DFT results

oxygen interstitial (O_i) in a-In-Ga-Zn-O with In:Ga:Zn = 1:1:4, at a site where it rests at charge 0 as a peroxide ion, with O bonded to Zn at 1.94 Å, Zn at 1.94 Å, In at 2.54 Å, and O bonded to In at 2.12 Å, Zn at 2.21 Å by DD-PBE0 (remark: a learned potential made the glass; not checked against measurements, and a related check on crystals missed; a single hole may be bound too weakly; one site in one model; a lower form of another sort isn't counted) -> effective correlation energy U -0.98 eV
Ga on Hf's site near the interface of amorphous HfO2 on amorphous InGaZn4O7, 6.1 Å into the amorphous HfO2 from interface 1, at a site bonded to 7 O by DFT-r2SCAN (remark: one site in one model; includes a wider rearrangement of the stack; the same calculation in HSE06 missed its lab check) -> effective correlation energy U (charge 0) -0.57 eV
N on O's site in amorphous In-Ga oxide (In:Ga = 2:1), at an O site originally bonded to Ga at 1.85 Å, Ga at 1.87 Å, In at 2.30 Å by DD-PBE0 (remark: a learned potential made the glass; not checked against measurements, and a related check on crystals missed; a single hole may be bound too weakly; one site in one model; may include the glass's own relaxation) -> effective correlation energy U 0.45 eV
near-interface V_O in a HfO$_2$/SiO$_2$/Si(001) heterostructure, 0.2 Å into the Si from interface 4, the lower (001) face of Si against SiO2, at a site bonded to 2 Si by DFT-r2SCAN (remark: one site in one model; the same calculation in HSE06 missed its lab check) -> effective correlation energy U (charge -1) -1.25 eV
N_O defect in melt-quenched amorphous InGaZnO$_4$ (quench rate: 270 K/ps), O site with Ga–O = 1.88 Å, In–O = 2.08, 2.36 Å and Zn–O = 2.28 Å before defect formation by DFT-r2SCAN (remark: a learned potential made the glass; not checked against measurements, and a related check on crystals missed; a single hole may be bound too weakly; one site in one model; includes a lasting rearrangement of the glass) -> effective correlation energy U 0.31 eV
interstitial H near the interface of Si3N4 on the polar faces of Al0.25Ga0.75N, 1.4 Å into the amorphous Si3N4 from interface 1, the metal face, (0001), of Al0.25Ga0.75N against Si3N4, bonded to 1 N at charge +1, bonded to 1 Si at charge -1 by DFT-HSE06 (remark: one site in one model; the defect moves or rebonds away from this site; the H stays a proton, with its electrons on the stack's own atoms; this method missed its lab check) -> effective correlation energy U (charge 0) -1.73 eV
N on O's site in amorphous Ga-Zn oxide (Ga:Zn = 1:2), at an O site originally bonded to Ga at 1.89 Å, Zn at 1.96 Å, Zn at 2.01 Å, Zn at 2.02 Å by DD-PBE0 (remark: a learned potential made the glass; not checked against measurements, and a related check on crystals missed; a single hole may be bound too weakly; one site in one model) -> effective correlation energy U -0.19 eV
nitrogen vacancy near the interface of silicon (001) with Si$_4$O$_5$N$_2$, 0.6 Å from interface 1 into the Si, bonded to 3 Si atoms by DFT-HSE06 (remark: one site in one model; the carrier is trapped on other atoms nearby; this method missed its lab check) -> effective correlation energy U (charge 0) 0.37 eV